Compound & Symmetry & Case & Method & Remark & Result \\
\hline
F-transfer step from adsorbed AlHF$_{2}$ to the Mo(110) surface, AlHF$_{2}$* → AlHF* + F* & - & - & harmonic transition-state theory on rev-vdW-DF2 & this method missed its lab check on barriers & log10 of the site-normalized backward rate constant in s⁻¹ at unit coverages, 300 °C 12.2; log₁₀ of the surface reaction probability per collision from the gas phase at 300 °C 0.0 \\
bare rutile SnO2(110) & - & ordered monolayer of the thiol C12H26S (R-SH → RS* + H*, R = dodecyl, H* on a surface anion), 4.66 × 10¹⁴ molecules/cm², 2 per cell & rev-vdW-DF2 & this kind of calculation missed its lab check; sensitive to the slab's thickness; such changes were mostly too negative; the slab's gap closes, so charge may pass between its sides & work function shift relative to the uncoated surface, from the vacuum potential step in the absence of band bending -2.50 eV \\
Si(001) with an overlayer of SiO$_{2}$ (model 3) & - & O atom (bonded to 1 H at 1.05 Å and 2 Si at 1.72 Å; bonded to the added H; 4.2 Å into the amorphous SiO2 from the interface) at interstitial H (charge +1; 4.8 Å into the amorphous SiO2 from the interface) in a stack & PBEsol ΔSCF on HSE06 geometries & atoms' shifts narrowly missed their lab check; one small model of the interface & O 1s core-level shift (CLS) referenced to the same atom in the defect-free cell 2.95 eV; O 1s initial-state shift referenced to the same atom without the defect 2.96 eV; final-state component of the O 1s CLS vs. the same atom in the defect-free cell -0.01 eV \\
Si & No. 227 & [11-2] shear on (111) at fixed hydrostatic p = 8 GPa, other σ$_{ij}$ relaxed, σ and ε taken with respect to the unsheared state at p & r2SCAN meta-GGA & - & ΔV/V$_{0}$ at shear strain γ = 1.4% 0.0 %; ΔV/V$_{0}$ at shear strain γ = 3.5% 0.0 %; ΔV/V$_{0}$ at shear strain γ = 7% -0.1 %; ΔV/V$_{0}$ at shear strain γ = 10.5% -0.4 %; ΔV/V$_{0}$ at shear strain γ = 14% -0.7 %; ΔV/V$_{0}$ at shear strain γ = 17.5% -1.2 % \\